DFT results

Task: estimate the r2SCAN+D3(BJ) result for MgZn6Te7 [R3m, rhombohedral] (remark: doubtful: it includes the strain energy of another functional's geometry).
Answer: heat of formation -0.59 eV/atom

Q: What does HSE12 give for NbRhCu4 [F-43m, cubic] (at p = 3 GPa) (remark: without LO-TO splitting)?
A: The top zone-centre optical mode is 391 cm^-1.

Task: estimate the RS-DDH result for YSc2In3N6 [P-3m1, trigonal].
Answer: computed direct gap Eg,dir 1.982 eV

Q: What does PET-OMat-S (machine-learned potential) give for AuSnSb2 [Cmmm] (at 2 GPa) (remark: without LO-TO splitting)?
A: The top zone-centre optical mode is 139 cm^-1.

Task: estimate the DFT-HSE06 result for Mg2GeTe4 [I-42m].
Answer: computed direct gap Eg,dir 2.191 eV

Q: What does DFT-HSE06 give for Ni3AuSn2 [P6/mmm, hexagonal] (in the Ni3InSn2 lattice)?
A: The net magnetic moment μ is 0.04 μ_B/atom.

Q: What does DFT-HSE06 give for In2GaAlP3As [Cm]?
A: The computed direct gap Eg,dir is 1.764 eV.

Task: estimate the r2SCAN+D3(BJ)-ATM result for Na2YAgI5Br [P1, triclinic].
Answer: mean atomic volume 36.7 A^3/atom

Q: What does DFT-r2SCAN give for Sr2Pt2Si3Ge3 [C2, monoclinic]?
A: The computed band gap is 0.00 eV.

Task: estimate the r2SCAN0+SOC result for Rb2WO2F4 [C2/m] (on the lattice of K2WO2F4).
Answer: computed band gap 5.28 eV

Q: What does DFT-HSE06 give for HgSe [P3221, trigonal] (-2.25% [1-100] uniaxial strain, lateral dimensions fixed)?
A: The frequency of the lowest Γ-point optical mode (negative values denote imaginary frequencies) is 27.90 cm^-1.

Q: What does HISS give for Cu2InAlS2Se2 [P1, triclinic]?
A: The bulk modulus B is 71 GPa.

Q: What does MACE-MPA-0 (machine-learned potential) give for LiBa4AgC2O10 [I-42m, tetragonal]?
A: The heat of formation is -2.19 eV/atom.

Task: estimate the PBEsol0 result for ZrTi2Pt3Si3 [P3m1, trigonal].
Answer: computed band gap 2.45 eV

Task: estimate the DFT-r2SCAN result for TaCoRh [C2/m, monoclinic] ((001)-plane biaxial strain: -1%).
Answer: density of states within about 0.2 eV of the Fermi energy 0.685 states/eV per atom, strain energy Es 3.918 meV atom⁻¹ and mean in-plane normal stress in the tension-positive convention -4.696 GPa

Task: estimate the DFT-PBEsol result for BaPdSb2 [Cmcm, orthorhombic] (remark: without LO-TO splitting).
Answer: top zone-centre optical mode 174 cm^-1